DFT results

With r2SCAN+rVV10, we obtain for tetragonal Li2PSe4Tl (space group I-42m) a thallium 6s occupation number per atom of 1.9, a VBM-referenced center of mass of the occupied Tl 6s partial DOS of -4.15 eV, a thallium 6p occupation number per atom of 1.1, a phosphorus 3p occupation number per atom of 2.9, a selenium 4p occupation number per atom of 4.6 and a VBM-referenced center of mass of the occupied Se 4p partial DOS of -2.43 eV.